Simulation summary

V_In near the HfO₂/In-terminated InAs(001) interface, 0.2 Å deep in InAs from its bottom cation-terminated (001) interface with HfO₂ (interface 2), site with 2 As and 3 O nearest neighbors
functional: hybrid DFT (HSE06)
remark: one site in one model; shallow levels aren't counted; includes a wider rearrangement of the stack; the defect moves or rebonds away from this site
stable charge state for EF from EV to EC in InAs: 1 e